Within r2SCAN meta-GGA, the (0001) surface of Ti10Ga3Sb3 [P-62m] is found to have a surface energy per unit area of 1.54 J/m².

Within r2SCAN meta-GGA, the (01-15) surface of GaAlSb2 [R3m] (remark: may be polar) is found to have a surface energy per unit area of 0.78 J/m².

Within r2SCAN+rVV10, the (101) surface of Pb5Bi4 [C2/m] is found to have a surface energy per unit area of 0.46 J/m².

Within r2SCAN meta-GGA, the (100) surface plane of double perovskite NbInBa2O6 is found to have a surface energy per unit area of 1.15 J/m².